Computed values

Within r²SCAN, wurtzite boron phosphide in P6_3mc (remark: doubtful: it includes the strain energy of another functional's geometry) is found to have a total energy per atom referenced to the zinc-blende (B3) structure of 13.58 meV per atom.

Within DFT-LDA, tetragonal zinc(II) selenide (ZnSe) in P4/nmm (remark: doubtful: it includes the strain energy of another functional's geometry) is found to have a total energy per atom referenced to the zinc-blende (B3) structure of 180.6 meV per atom.